{"compound": "GeCl₃", "space_group": "R-3c, No. 167", "method": "G₀W₀@r²SCAN", "narrowing of the bands at the Fermi level by G0W0 from r2SCAN [%]": -19, "occupied bandwidth by G0W0 from r2SCAN [eV]": 1.27, "quasiparticle weight Z at the Fermi level by G0W0 from r2SCAN": 0.57}
{"compound": "Sc₂Al₄WO₁₂", "space_group": "R-3, No. 148", "method": "r2SCAN", "static dielectric constant": 20.4}